Simulation summary

| compound | space group | case | method | result |
|---|---|---|---|---|
| CuLaMgP$_{2}$ | Cm | - | PET-OMAD-S (machine-learned potential) | volume 19.9 A^3/atom |
| Li$_{2}$NaRbSe$_{2}$ | P4mm | lattice fixed to that of RbNaLi$_{2}$S$_{2}$ | AM05 | calculated smallest valence-to-conduction band gap at the same k-point 2.248 eV |